DFT results

* FeNi3B2 [Fmm2, orthorhombic]: r2SCAN meta-GGA largest atomic moment 2.55 μB, magnetisation 0.68 T, size of the spin polarisation at Fermi level 48 %, lead of parallel spins over the best other order 0.0 meV per magnetic atom
* LiMnH3 [R3c]: r2SCAN meta-GGA largest atomic moment 3.48 μB, magnetisation 0.00 T, lead of parallel spins over the best other order -92 meV per magnetic atom
* SrFeF6 [C2/m, monoclinic]: r2SCAN+U largest atomic moment 3.27 μB, magnetisation 0.45 T
* LiCr5S8 [C2/m, monoclinic]: r2SCAN meta-GGA (remark: the magnetic order is undecided) largest atomic moment 3.05 μB, magnetisation 0.73 T, size of the spin polarisation at Fermi level 100 %, lead of parallel spins over the best other order 4 meV per magnetic atom